Computed values

When the TiN/Al0.67Sc0.33N/TiN stack in short circuit ((0001)-oriented wurtzite film, Ti-terminated (111) electrodes) (8 cation planes thick, ordered alloy with zigzag chains of the rarer cation, rock-salt TiN strained to fit the film, abrupt single-domain model, with 2/3 N added for each outermost cation at its top interface, polarized away from the top interface) is calculated with PBEsol on r2SCAN+rVV10 geometries (remark: not checked against measurements; the electrode is strained by up to 5.6%; an electrode reconstructed; includes any change in the interface's reconstruction), the uncorrected N incorporation energy at the stoichiometric interface, referenced to N2 at 0 K is -0.90 eV per N added. When a wurtzite Al0.67Sc0.33N(0001) thin-film capacitor with its top and bottom Pt(111) electrodes shorted together (8 cation planes thick, ordered alloy with zigzag chains of the rarer cation, fcc Pt strained to fit the film, abrupt single-domain model, with 1/3 N added for each outermost cation at its top interface, polarized away from the top interface) is calculated with PBEsol on r2SCAN+rVV10 geometries (remark: not checked against measurements; includes any change in the interface's reconstruction), the uncorrected N incorporation energy at the stoichiometric interface, referenced to N2 at 0 K is 0.62 eV per N added.